Computed values

MS-PBEl predicts that an isolated sheet of Ni2S3Ta in #11 (layer count 1) (remark: doubtful: it includes the strain energy of another functional's geometry) has a formation enthalpy of -0.59 eV/atom. MS-B86bl gives AuCa2Pt4Sn3 in #21 a density of states N(E) averaged over approximately EF ± 0.4 eV of 0.421 states/eV per atom. GGA-PBEsol predicts that a P atom occupying a Se lattice site (P_Se) in Cs2Pt3Se4 in #69 (1-in-16 replacement) has a total spin moment ms of the cell of 0.994 μB and a largest local magnetic moment (spin contribution) of 0.161 μB. HSE gives GdCd3 in P63/mmc a density of states N(E) averaged over approximately EF ± 0.4 eV of 0.443 states/eV per atom, a spin polarisation of the electronic states near the Fermi level of -8.38 % and a largest local magnetic moment (spin contribution) of 7.257 μB. r2SCAN+rVV10 predicts that a Rh atom occupying a Sr lattice site (Rh_Sr) in cubic perovskite strontium titanium trioxide (1-in-8 replacement) (remark: doubtful: the cell's symmetry or starting geometry may have kept it from a lower structure) has a total spin moment ms of the cell of 3 μB and a largest local magnetic moment (spin contribution) of 2.448 μB. SOGGA predicts that B6C3LaPu2 in #166 (remark: not the ground state) has an atomic volume of 11.2 Å^3/atom. HSE gives Ag6MgY in #12 a density of states N(E) averaged over approximately EF ± 0.4 eV of 0.333 states/eV per atom. HSE predicts that Al3PdSr in #107 has a calculated band-gap energy of 0.00 eV. r2SCAN+rVV10 predicts that the (10-10) facet of Al3Ca3IrSi2 in #189 (film thickness 17.8 Å) has a WF of 2.94 eV. r²SCAN predicts that an I atom occupying an At lattice site (I_At) (4-fold site) in At3CaCs in #63 (I doping level: 5.56%) has an a-axis lattice constant of 4.783 angstrom, a b lattice parameter of 16.25 angstrom, a lattice parameter c of 12.42 angstrom, an average of the 2 shortest interatomic distances from the doping site of 3.162 angstrom and a relative change in volume per atom of -0.275 %. HSE predicts that Ag5Br2F3 in #12 has a calculated band-gap energy of 1.36 eV. PET-OMat-S (machine-learned potential) gives Mg3Ti5BiO15 in P1 (close pair) a pair binding energy (negative = bound) of -0.497 eV.